Simulation summary

| Crystal | Space group | Case | Theory | Result | lab value |
|---|---|---|---|---|---|
| SnGe2SiSe8 | P-4 | -1% biaxial strain in the (100) plane | r²SCAN | volume 28.4 Å^3/atom | - |
| Pb3Hg2S2Te3 | Cm | uniaxially strained by -1.6% along [010] | PBEsol | distance from tellurium to the furthest atom in its first coordination sphere 3.253 Å; strain averaged over the two transverse directions 0.567 % | - |
| Fe3Rh | Fm-3m | - | PBEsol | calculated VBM–CBM gap 0.00 eV | - |
| CaTiP2O8 | C2/m | (100) in-plane biaxial strain of +3.6%, no out-of-plane cell relaxation | HSE06 | calculated VBM–CBM gap 3.94 eV | - |
| tetragonal zinc orthotitanate | - | +1.5% biaxial strain parallel to (001) | DSH | calculated VBM–CBM gap 5.41 eV | unstrained Zn2TiO4 (cubic inverse spinel, Fd-3m): optical gap = 3.56 eV (direct Tauc plot, phase assigned within multiphase powder, diffuse reflectance Tauc plot) |
| BaCu4P2 | R-3m | - | PBEsol | density of states within about 0.2 eV of the Fermi energy 0.274 states/eV per atom | - |
| Y4Ag4Se3STe4 | Pm | - | HSE06 | calculated E_g (direct) 2.362 eV; harmonic mean of the directional hole effective masses 0.787 m₀ | - |
| ordered WS0.75Se1.25 | Pm | (001) in-plane biaxial strain of +1.6%, no out-of-plane cell relaxation | HSE06@PBE | calculated VBM–CBM gap 1.23 eV | - |
| UPdAl | P-62m | - | optB88-vdW+SOC | magnetic moment 0.61 μB per atom | - |
| Ir2Pt5Ge3Si5 | R3m | - | GAM | volume 16.9 Å^3/atom | - |
| ScIrPdB2 | I-4m2 | - | PBEsol | density of states within about 0.2 eV of the Fermi energy 0.307 states/eV per atom; polycrystalline shear modulus in the Voigt-Reuss-Hill approximation 131.4 GPa; modulus of elasticity (Hill average) 332.1 GPa; single-crystal elastic constant C11 377.6 GPa; single-crystal elastic constant C12 206.6 GPa; single-crystal elastic constant C13 140.1 GPa | - |
| In3Al3P4As2 | P3m1 | - | PBEsol | enthalpy of formation -0.34 eV atom⁻¹ | - |